{"compound": "(OH + H)/Si(100)-(2×1) (one pair per dimer, all OH on one side of the row)", "system": "O atom (in CH4O2S, which has no bond to the surface; bonded to S) of reacted MeSO3H (split into CH4O2S (with no bond to the surface) and O (on Si)), 0.85 nm⁻² coverage", "method": "PBEsol ΔSCF on r2SCAN+rVV10 geometries", "remark": "not checked against measurements; other products may be lower", "ΔE_B(O 1s) vs. S-bound O in CH3SO3H(g) [eV]": -3.12}
{"compound": "α-cristobalite SiO2(101) with 4.9 Si-CH3 per nm²", "system": "N atom (in C2H6N; bonded to 2 C, and to C of the surface) of reacted Sn(NMe2)4 (split into C7H21N3Sn (with CH3 from the slab, with no bond to the surface) and C2H6N (on Si)), coverage 0.61 per nm²", "method": "PBEsol ΔSCF on r2SCAN+rVV10 geometries", "remark": "not checked against measurements; other products may be lower", "N 1s core-level shift relative to N bonded to 2 C and Sn in gas-phase Sn(NMe2)4 [eV]": 1.39}